Simulation summary

Within LDA, Ru2RhAl (P4/mmm, no. 123) is found to have an elastic Debye temperature of 407.9 K.

HfMnRhFe (F-43m, no. 216) was studied in r2SCAN, where its density equals 10.98 g/cm³, its mean distance to the nearest neighbour equals 2.681 Å, its lattice constant a equals 6.191 Å and its mean distance from the Fe site to its 8 nearest neighbours equals 2.681 Å.

Si3GeC2 (Cmc21) (+1% uniaxial strain along [100]) was studied in PBEsol, where its electron effective mass equals 0.31 m_e.

ScIrNiGa (P63mc, no. 186) was studied in PET-OMat-S (machine-learned potential), where its lowest optical phonon at the zone centre (negative if imaginary) equals 65.07 cm⁻¹.

Within M06-2X, modified spinel magnesium orthosilicate (+3.6% biaxial strain in the (001) plane, other dimensions held) is found to have a computed smallest direct gap of 9.336 eV. In experiments on unstrained Mg2SiO4 (forsterite, Pnma), the band gap is 7.8 eV.

Within HSE06+D3(BJ), ZrSPo (Pnma, no. 62) (+1% uniaxial strain along [100]) is found to have a computed band gap of 0.00 eV.

CuGaBr4 (I-4, no. 82) was studied in AM05, where its bulk modulus equals 7 GPa.

Cd5Se2Te3 (Immm) was studied in r2SCAN, where its density of states within about 0.2 eV of the Fermi level equals 0.254 states/eV per atom.

germanium selenide (F-43m, no. 216) was studied in rev-vdW-DF2, where its formation energy equals 0.05 eV/atom. As measured, GeSe (Pnma) has a formation enthalpy of -50.3 kJ/mol (298.15 K, fluorine combustion calorimetry).

Ga4Al3InAs6P2 (Cm) was studied in PET-OMAD-S (machine-learned potential), where its shear modulus (Hill average) equals 35.74 GPa, its Young's modulus (Hill average) equals 91.00 GPa, its Poisson's ratio (Hill average) equals 0.273, its Vickers hardness (empirical estimate) equals 5.397 GPa, its longitudinal speed of sound in a polycrystal equals 5.047 km/s and its transverse speed of sound in a polycrystal equals 2.821 km/s.

Co4RhNiAl6 (Imm2, no. 44) (-0.5% uniaxial strain along [001]) was studied in PET-OMat-S (machine-learned potential), where its volume equals 12.0 Å³/atom.

Within PBEsol, MnIrCuZn (F-43m) (remark: not the ground state) is found to have a density of 11.98 g/cm³, a mean distance to the nearest neighbour of 2.568 Å, a lattice constant a of 5.930 Å and a mean distance from the Mn site to its 8 nearest neighbours of 2.568 Å.

Ba2LaRuO6 (R-3, no. 148) was studied in HSE06, where its lattice constant a equals 6.059 Å, its lattice constant c equals 14.64 Å, its density equals 6.537 g/cm³, its mean distance to the nearest neighbour equals 2.154 Å, its shortest distance from O to its first shell of neighbours equals 1.950 Å and its longest distance from O to its first shell of neighbours equals 1.950 Å.

Within PET-OMat-S (machine-learned potential), PtNi2Ge4 (R-3m) is found to have a lowest optical phonon at the zone centre (negative if imaginary) of 73.38 cm⁻¹.

Within r2SCAN, Ta2Nb3 (I4/mmm, no. 139) (on the lattice of Ta2Mo3) is found to have a bulk modulus of 256 GPa.

Within PBEsol, Zr2Ti3Si4 (P21/c, no. 14) is found to have a formation energy of -1.00 eV/atom.

Zn5S2Se2Te (P-1, no. 2) was studied in HSE06, where its density of states within about 0.2 eV of the Fermi level equals 0.075 states/eV per atom.

Within PBEsol, ScTlF6 (R-3) (on the lattice of InTlF6) is found to have a mean distance to the nearest neighbour of 2.037 Å and a mean distance from the Sc site to its 6 nearest neighbours of 2.018 Å.

CsVN2 (Fd-3m, no. 227) (-0.5% uniaxial strain along [110]) was studied in r2SCAN, where its volume equals 18.0 Å³/atom.

FePt3 (I4/mmm) (+1.5% biaxial strain in the (001) plane, other dimensions held) was studied in LDA, where its magnetic moment equals 0.91 μB/atom. As measured, unstrained FePt3 (disordered fcc, Fm-3m) has a saturation moment per atom of 1 μB (disordered by cold working, low temperature).

Within r2SCAN, Co7Pt (Fm-3m, no. 225) (+3% biaxial strain in the (001) plane, other dimensions held) is found to have a density of states within about 0.2 eV of the Fermi level of 0.798 states/eV per atom, a spin polarisation near the Fermi level of -69.42 %, a largest spin moment on one atom of 2.036 μB and a mean in-plane stress, positive in tension of 11.36 GPa.

Within PBEsol, NaIn4I5 (R-3m, no. 166) (+3.6% biaxial strain in the (0001) plane) is found to have an energy relative to the unstrained cell of 4.255 meV/atom and a mean in-plane stress, positive in tension of 0.486 GPa.

Ba4Sn3O10 (I4/mmm, no. 139) was studied in HSE06, where its computed smallest direct gap equals 3.388 eV.

C5H5ClIAs (P21/m, no. 11) (at 3 GPa) was studied in PBEsol+D3(BJ), where its computed smallest direct gap equals 2.079 eV.

Within r2SCAN+D3(BJ), OsBi6O12 (R-3, no. 148) is found to have a formation energy of -1.29 eV/atom.

Within vdW-DF-C09, Mg4RhPd2Ag (R-3m, no. 166) (+3% biaxial strain in the (0001) plane, other dimensions held) is found to have a density of states within about 0.2 eV of the Fermi level of 0.424 states/eV per atom.

MgAl2GeO6 (P-3m1, no. 164) was studied in RPA@r2SCAN, where its formation energy equals -2.72 eV/atom.

Within r2SCAN, Al3Sb2As (Cmcm) (+2.4% uniaxial strain along [001], other dimensions held) is found to have a mean distance to the nearest neighbour of 2.718 Å, a shortest distance from As to its first shell of neighbours of 2.618 Å and a longest distance from As to its first shell of neighbours of 2.794 Å.

manganese silicon nitride (P63/mmc, no. 194) was studied in LDA (remark: not the ground state), where its density of states within about 0.2 eV of the Fermi level equals 0.510 states/eV per atom, its spin polarisation near the Fermi level equals -7.97 % and its largest spin moment on one atom equals 2.200 μB.

carbon dioxide (P42/mnm, no. 136) (at 4 GPa) was studied in MVS, where its median energy of the optical transitions equals 10.64 eV.

Within MACE-MPA-0+D3(BJ) (machine-learned potential), In3AlAs2Sb2 (P-4m2, no. 115) is found to have a volume of 29.8 Å³/atom.

lanthanum disilicate (C2/m, no. 12) was studied in HISS+SOC, where its computed smallest direct gap equals 7.155 eV.